When a Pt-on-Rh substitution (site 2 of 3) in GaRh₄La₂As₃ (space group #21) (1 out of 12) is calculated with DFT (PBEsol), the density of electronic states g(E) within roughly 0.4 eV on either side of the Fermi level is 0.654 states/eV per atom.
When a Ge-on-Al substitution in AlGaPtSc (space group #36) (1 out of 8) is calculated with r2SCAN meta-GGA, the cell parameter a is 4.191 Å, the lattice parameter b is 9.763 Å, the c is 6.646 Å, the average of the 12 shortest interatomic distances from the doping site is 2.917 Å and the per-atom volume change ΔV/V0 is -0.220 %.
When an O-on-F substitution (site 3 of 3) in CrSrF₅ (space group #15) (1 out of 20) is calculated with r2SCAN meta-GGA, the substitutional energy is 2.87 eV.
We ran r2SCAN meta-GGA on GaAl₂InAs₂P₂ (space group #25) and found that its energy relative to the composition-weighted average of InGa₃As₂P₂ and InAl₃As₂P₂ in their Pmm2 forms is 0.088 meV per atom.
We ran LAK on BiLuO₄ (space group #15) and found that its calculated width of the largest electronic gap close to EF is 3.296 eV and its calculated E_gap (HOMO-LUMO) is 1.344 eV.
We ran DFT (PBEsol) on the (001) surface of CsAuSe2S (space group C2/c) (3.5 Å film) and found that its ionization potential is 4.92 eV.
We ran r2SCAN meta-GGA on the (100) surface of BaMg2Ga6 (space group Immm) (4.3 Å film) and found that its surface energy is 0.70 J/m2.
When K substituting for Ca in K2NiF4-type Ca2SiO4 (space group I4/mmm) (1 in 10) is calculated with HSE06 hybrid DFT, the calculated E_gap (HOMO-LUMO) is 0.000 eV.
We ran HSE06+D3 on a sheet of Sn₂TiZr₂Se₁₀ (space group #12) (1L) and found that its average distance from each atom to its closest neighbor is 2.627 Å, its thickness excluding van der Waals radii is 3.602 Å, its cell parameter a is 3.747 Å and its lattice parameter b is 32.54 Å.
We ran DFT (PBEsol) on a neutral B vacancy in Ni7B3 (space group P63mc) (40-atom cell, Ni-rich) and found that its E_form is 0.31 eV.
We ran r2SCAN meta-GGA on a neutral Si vacancy in CaYPd5Si2 (space group P4/mmm) (36-atom cell) and found that its average outward breathing displacement of the defect's nearest neighbours is -0.069 Å and its displacement d_max of the most displaced host atom is 0.224 Å.
We ran r2SCAN meta-GGA on In₅PAs₄ (space group #139) and found that its cell parameter a is 3.986 Å, its c is 28.34 Å, its volumetric mass density is 6.674 g/cm3, its average distance from each atom to its closest neighbor is 2.795 Å and its smallest interatomic separation is 2.745 Å.
When SnZn₆Ag₆ (space group #12) is calculated with HSE06 hybrid DFT, the density of electronic states g(E) within roughly 0.4 eV on either side of the Fermi level is 0.222 states/eV per atom.
When K3Ag3As2 (space group R-3m) is calculated with r2SCAN meta-GGA, the E_form is -0.45 eV per atom.
We ran DFT (PBEsol) on a neutral Fe vacancy defect (next to 1 Co, 4 Fe and 3 Ni) in NiCoFe₆ (space group #166) (vs. pure elements, 32 atoms/cell) and found that its E_form is 1.79 eV.
We ran DFT-LDA on the (101̄0) face of AlPtHf (space group #189) (18.4 Å thick layer) (remark: doubtful: it includes the strain energy of another functional's geometry) and found that its surface energy is 2.37 J/m2.
When ZnPt₂RhO₆ (space group #65) is calculated with BEEF-vdW, the density of electronic states g(E) within roughly 0.4 eV on either side of the Fermi level is 0.276 states/eV per atom and the spin polarisation of the electronic states near the Fermi level is -28.44 %.
We ran r2SCAN+D3(BJ) on a Se-on-As substitution in Al₃BP₃As (space group #25) (1 out of 4) and found that its substitutional energy is 0.18 eV.
When a Cl-on-O substitution in Cs₃TeO₃F₃ (space group #146) (1 out of 9) is calculated with r2SCAN+D3(BJ)-ATM, the calculated width of the largest electronic gap close to EF is 2.046 eV and the calculated E_gap (HOMO-LUMO) is 0.918 eV.
We ran HSE06 hybrid DFT on the (110) face of Ga₄ZnMg₅ (space group #123) (9.3 Å thick layer) (remark: doubtful: the cells may differ in a second way, such as a distortion that only some of them made, so their differences needn't come from the stated change) and found that its vacuum work function is 3.88 eV.
When the (110) face of SrGeN₂ (space group #122) (8.0 Å thick layer) is calculated with DFT (PBEsol), the ionization potential is 4.15 eV.
We ran DFT-LDA on the (110) face of Al₂IrCr (space group #225) (8.5 Å thick layer) and found that its vacuum work function is 4.94 eV.
When the (110) face of TiZrMg₂ (space group #99) (4.2 Å thick layer) is calculated with WC (remark: doubtful: it includes the strain energy of another functional's geometry), the surface energy is 1.29 J/m2.
When a Sc-on-Ta substitution (site 1 of 2) in W₄NbTa₃ (space group #47) (8.33% Sc substitution) is calculated with HLE17, the density of electronic states g(E) within roughly 0.4 eV on either side of the Fermi level is 0.843 states/eV per atom.